Calculated properties

rev-vdW-DF2//r2SCAN+rVV10 predicts that GaEt3 adsorbed on hydroxylated rutile SnO2(110), with 4.7 terminal OH and 4.7 bridging OH per nm² (coverage 0.78 per nm², intact) (remark: not checked against measurements; the gap nearly closes, so it's sensitive to the cell and method; depends on the slab's thickness; at best metastable, as a reacted form is lower in r2SCAN+rVV10) has a ΔE<sub>ads</sub> (negative means binding) of -0.83 eV.
ωB97M-V//ωB97X-D3(BJ) predicts that the gas-phase dissociative electron attachment e⁻ + WF2(OH) → WF(OH) + F⁻ (remark: not checked against measurements; a ground state's spin is unsure) has a thermochemical threshold at 0 K of 1.84 eV.
HSE06 on r2SCAN+rVV10 geometries predicts that polar orthorhombic Hf<sub>0.5</sub>Zr<sub>0.5</sub>O<sub>2</sub> whose cation sites are 3.12% Ga and 3.12% Sc, with 1.56% of the O sites vacant to compensate (stress-free, one quasi-random Hf15Zr15GaScO63 cell, uniform polarization reversal through the tetragonal structure) has a theoretical band gap (at the transition state) of 5.22 eV.
r2SCAN+rVV10//rev-vdW-DF2 predicts that CHC* → C2* + H* on the Ni/Si-terminated NiSi(010) surface (lattice parameters b < a < c) (remark: not checked against measurements; the surface itself rearranges) has a reaction energy at infinite separation of the adsorbed species of 0.17 eV.
HISS gives Se on O's site in alpha-quartz SiO2 (space group P3221) (net spin 2 μB at charge +2 and 1 μB at charge +1, in a metastable form at charge +1) (remark: the spin is unsure; such barriers missed their lab check, and real ones can be far lower) a classical hole capture barrier at charge +1 from the configuration coordinate diagram of 0.37 eV and a hole capture barrier from Marcus theory (initial charge state +1) of 0.31 eV.
rev-vdW-DF2//r2SCAN+rVV10 gives the reaction N-H* + SiMe3(NEt2) → N-SiMe3* + HNEt2 (first ligand exchange) on β-Si<sub>3</sub>N<sub>4</sub>(0001) terminated with 6.0 NH<sub>2</sub> and 6.0 NH groups per nm² (1.50 nm² cell) (remark: not checked against measurements) a pre-reaction adsorption energy, negative when bound of -0.54 eV and a reaction energy ΔE, separated reactants → separated products of -0.37 eV.
r2SCAN on HSE06 geometries predicts that the Cu<sub>Si</sub> defect in sinoite (Si<sub>2</sub>N<sub>2</sub>O) (charge -1, spin 1, about C1 symmetry, nucleus: N with 2 Si at 1.69 Å and 1 Cu at 1.89 Å, 1.89 Å from the atom with the most spin) (remark: in a test radical the isotropic part was over 25% off the all-electron value) has a ¹⁴N Fermi contact hyperfine constant of 23.8 MHz and a nitrogen-14 anisotropic hyperfine parameter (A∥ − a)/2 of 5.98 MHz.
r2SCAN predicts that an O vacancy near the interface of amorphous HfO2 on amorphous Al2O3 (5.0 Å into the amorphous Al2O3 from interface 1, total charge +1, reaction: H in the O vacancy → the vacancy + H on a nearby anion) (remark: one path at one site in one model; the end is hardly a minimum; the products have a lower arrangement; not checked against measurements) has a reverse energy barrier of 0.04 eV and an E<sub>FS</sub> − E<sub>IS</sub> of 2.88 eV.
ωB97M-V/C-PCM//B3LYP-D4 gives OH⁻-induced Si–C bond scission in Si(OSiH<sub>3</sub>)<sub>3</sub>–CH<sub>3</sub> (low-k OSG cluster model) in aqueous solution (3 further explicit waters, etchant at 1 mol/L, associative path) (remark: this method missed its lab check; B3LYP-D4 and ωB97M-V disagree, so the saddle may be misplaced) a largest free energy barrier at 25 °C measured from the reactants or any preceding minimum of 132.0 kJ/mol and a lg(k/s⁻¹) per bond from Eyring theory at 25 °C and c(etchant) = 1 mol/L of -10.3.
PBEsol predicts that the Σ3 (110)/(114)[1-10] asymmetric tilt boundary in a diamond-cubic C bicrystal (remark: not checked against measurements; may depend on the cell's size) has a grain boundary energy of 2.474 J/m^2.
r2SCAN gives an O atom (bonded to 1 In, 2 Ga and 1 Zn; to 1 In, 1 Ga and 2 Zn without the defect; 3.51 Å from the defect) at interstitial H (charge -1; as a hydroxyl; nearest metals In at 2.6 Å, Zn at 2.6 Å, Ga at 3.0 Å, Ga at 3.0 Å and Ga at 3.1 Å) in amorphous InGaZnO4 of low density (5.24 g/cm³) (remark: not checked against measurements; a learned potential made the glass; metals trap two of the electrons, and in HSE06 such forms are almost never as stable as charge +1; without the cell's charged background, about 0.2 eV higher per unit of positive charge; with the core hole its sign may differ) an O 1s binding energy shift without final-state effects, relative to the O average in the defect-free film of -0.56 eV and an O 1s BE shift (initial state only, same atom, defective minus pristine) of -0.12 eV.
B2GP-PLYP-D3(BJ)//ωB97X-D3(BJ) predicts that the gas-phase dissociation W(C2Me2)(CO)4 → W(C2Me2)(CO)3 + CO (C2Me2: 2-butyne) (remark: not checked against measurements) has a bond dissociation energy (BDE) at 0 K of 1.99 eV.
r2SCAN+rVV10 on rescaled rev-vdW-DF2 geometries predicts that outward migration of oxygen at Rh(111) (the most weakly bound atom of an adsorbed layer of 5.3 O atoms/nm² (3 per cell), with the others left on the surface, from its most stable site up to 2.15 Å deep to that on the surface) (remark: not checked against measurements; the slab may have a lower magnetic state) has an overall energy barrier without zero-point correction of 0.16 eV.
rev-vdW-DF2 gives an adlayer of atomic Si on Si-terminated PtSi(011) (axes b < a < c) (1.58 nm² cell) a work function Φ at 15.8 nm⁻² of 4.58 eV and a Bader net charge per adsorbed species (mean) at 15.8/nm² of 0.13 e.
optB88-vdW//rev-vdW-DF2 gives Al(N(CH<sub>3</sub>)<sub>2</sub>)Cl<sub>2</sub> on the Al/Co-terminated CoAl(110) surface (remark: the same calculation in rev-vdW-DF2 missed its lab check on binding energies; some starts fell apart, so it may be short-lived) a harmonic Gibbs free energy of adsorption at 10 Pa and 200 °C of -0.93 eV, a harmonic Gibbs free energy of adsorption at 10 Pa and 300 °C of -0.64 eV and a harmonic Gibbs free energy of adsorption at 10 Pa and 400 °C of -0.36 eV.
ωB97M-V//ωB97X-D3(BJ) gives the gas-phase dissociation RhCl(CO)2⁻ → Rh(CO)2⁻ + Cl (remark: not checked against measurements) a D(0 K) of 4.03 eV.
HSE06 gives F occupying the oxygen site in a-Ga<sub>2</sub>O<sub>3</sub> (at an O site originally bonded to Ga at 1.82 Å, Ga at 1.91 Å, Ga at 1.95 Å, Fermi level at the conduction band minimum, against ½F2 and ½O2) (remark: a learned potential made the glass; not checked against measurements; one site in one model) an E<sub>form</sub>, charge state +1 of -0.13 eV.
LAK ΔSCF on r2SCAN geometries predicts that an O atom (bonded to 4 Hf at 2.10 to 2.35 Å; 3.9 Å into the monoclinic HfO2(010) from the electrode's outer plane) in a stack of monoclinic HfO2(010) between W(110) electrodes (remark: atoms' shifts narrowly missed their lab check; one small model of the interface; the oxide's binding energies are probably too high) has an O 1s CEBE (zero at E<sub>F</sub>, scale calibrated to one measured line) of 531.12 eV.
r2SCAN-D4//ωB97X-D3(BJ) gives the insertion reaction VOCl<sub>3</sub> + SiH<sub>2</sub> → VO(SiH<sub>2</sub>Cl)Cl<sub>2</sub> in the gas phase (remark: the same calculation in ωB97M-V missed its lab check on activation energies) an enthalpy of the singlet transition state relative to the separated reactants at 298 K of -45.3 kJ/mol.
r2SCAN+rVV10 predicts that the reaction MoO2(acac)2 → C10H13MoO6* + H* (by C-H scission; MoO2(acac)2 = bis(acetylacetonato)dioxomolybdenum) at a full inhibitor layer of aniline (bound by aniline → C6H6N* + ½ H2; 2.0 per nm²) on clean W(110) (1.48 nm² cell) has a Bader charge on the reacting W atom in the transition state of 0.13 e, a Bader charge on the reacting C atom in the transition state of -0.12 e and a Bader charge on the reacting H atom in the transition state of -0.20 e.
r2SCAN on rescaled PBEsol geometries gives cleavage through a sheet of Sb on Fe sites in the (110) plane of Fe (space group Im-3m) (4.55 Sb per nm² or 1 per 4 primitive cells of the plane, neutral cell, cut between atomic planes 1.97 Å apart) (remark: not checked against measurements) a relaxed W<sub>sep</sub> (total for the two surfaces) of 3.50 J/m^2.
LAK on r2SCAN geometries gives an In atom (bonded to 6 O; 2.25 Å from the defect) at an O vacancy holding two H (charge 0; as two H on metals; the missing O was bonded to 4 In; nearest metals In at 2.3 Å, In at 2.6 Å, In at 2.6 Å, In at 2.8 Å and Zn at 3.0 Å) in In-Zn-O in the amorphous phase (In:Zn at. ratio 1:2) (remark: such values missed their lab check, which had only other elements; a learned potential made the glass) a quadrupole coupling constant C_Q of ¹¹⁵In of -130 MHz.
ωB97M-V/SMD//B3LYP-D4 gives the aqueous cleavage of the Zn-O bond of Zn(OH)(H2O)2-OZn(OH)(H2O)2 (a cluster model of an oxide of In, Ga, Zn or Sn, such as IGZO or ITO) by F⁻ (3 further explicit waters, etchant at 1 mol/L, a path on which the metal first binds the new group) (remark: this method missed its lab check; the metal has fewer neighbors than in many solids, so may react far more easily than its film; the metal may hold too few waters; ωB97M-V's barriers on metals are below measured ones; forms with a further bridge, which can be much lower, were left out) a gas-phase electronic energy term in the Gibbs free energy barrier ΔG‡ at 25 °C of 71.9 kJ/mol, a continuum solvation contribution to the Gibbs energy of activation at 25 °C of -28.2 kJ/mol, a ZPE contribution to ΔG‡ at 25 °C of -10.8 kJ/mol, a thermal enthalpy contribution to ΔG‡ at 25 °C of 1.3 kJ/mol and an entropy term (-TΔS) of the free energy barrier at 25 °C of -3.5 kJ/mol.
ωB97M-V//ωB97X-D3(BJ) predicts that the gas-phase ion-pair formation e⁻ + MoCp(CO)2(NO) → MoCp(CO)2⁺ + NO⁻ + e⁻ (remark: not checked against measurements; far from the other functionals; a ground state's spin is unsure) has a thermochemical threshold at 0 K of 9.76 eV.